DFT results

According to DFT-r2SCAN, an interstitial Au atom (Auᵢ) in 4H-silicon carbide (P6₃mc) (4H polytype, +1 charge state, Si site with 4 C neighbors at 1.89–1.90 Å) (remark: such values missed their lab check; the frozen core may make Si's shifts 10 to 20% too large) has a ΔE_B(Si 2p) relative to the perfect crystal (initial state, mean of 2 atoms 4.7 Å from the defect centre) of 0.97 eV.